Simulation summary

compound	system	theory	remark	oxygen-17 quadrupolar coupling C_Q [MHz]	asymmetry parameter η of the electric field gradient tensor
amorphous oxide with a metal composition of In:Ga:Zn = 2:3:1	O atom (bonded to 2 In and 1 Ga; 3.34 Å from the defect) at an O vacancy (charge 0; the missing O was bonded to 1 In and 2 Ga; nearest metals Ga at 1.6 Å, Ga at 1.6 Å, In at 2.3 Å, Ga at 3.5 Å and Ga at 3.8 Å)	r2SCAN meta-GGA	such values missed their lab check; a learned potential made the glass	-3.36	0.52